Cs2NiTe2 [Pnnm], (011) surface plane, ISPIN = 1 / r²SCAN+rVV10 / surface energy 0.3 J/m²
TiTaRe2 [R-3m], (11-23) surface plane / DFT (PBEsol) / surface energy 3.6 J/m²
ordered KTa0.5Nb0.5O3 [R3m], (01-12) surface plane / r2SCAN meta-GGA (remark: may be polar) / surface energy 0.9 J/m²
AgAlGeSe4 [I-4], (121) surface plane / r²SCAN+rVV10 / surface energy 0.7 J/m²
HfPd2Ag3 [P4/mmm], (110) surface / DFT (PBEsol) / surface energy 1.4 J/m²
Ta2V3Si [P63/mmc], (10-13) surface plane / r2SCAN meta-GGA / surface energy 2.9 J/m²
SmAcBe2O5 [C2], (10-1) surface / r2SCAN meta-GGA / surface energy 1.2 J/m²
ordered Cs2Hg0.5Cd0.5Sn [P-1], (010) surface plane / r²SCAN+rVV10 (remark: perhaps lowered by a distortion) / surface energy 0.2 J/m²
rhenium triboride [P63/mmc], (11-23) surface plane / r2SCAN meta-GGA / surface energy 1.7 J/m²
Y3Ta3OsIr4PtSb6 [Pmm2], (100) surface plane / r2SCAN meta-GGA / surface energy 1.7 J/m²
Si2TeS3 [C2], (112) surface / r2SCAN meta-GGA / surface energy 0.6 J/m²
La8BiP6S [Fm-3m], (100) surface plane / r2SCAN meta-GGA / surface energy 0.6 J/m²